| Compound | Case | Method | Remark | C_Q(⁷⁵As) [MHz] |
|---|---|---|---|---|
| gallium arsenide | pair made of B substituting for Ga and a Ga-on-As antisite, charge -1, spin 1/2, about Cs symmetry, nucleus: As with 4 Ga at 2.45 to 2.46 Å, 4.1 Å from the atom with the most spin, mean of 2 alike | DD-PBE0 on HSE06 geometries | rough, as it's sensitive to the k-mesh | -14.9 |